SrRuGa3 in I4mm by AM05 → formation energy from the elements -0.28 eV atom⁻¹
monoclinic BaSr3Cd2Sb4 in Cm by SevenNet-0 (machine-learned potential) (remark: doubtful: it relaxed to a cell whose proportions differ from the given one's by over 8%) → formation energy from the elements -0.86 eV atom⁻¹
orthorhombic MgZr3 in Cmcm by DFT-HSE06 → formation energy from the elements 0.09 eV atom⁻¹
monoclinic AsP3Te6 in Cm by rVV10 → formation energy from the elements 0.11 eV atom⁻¹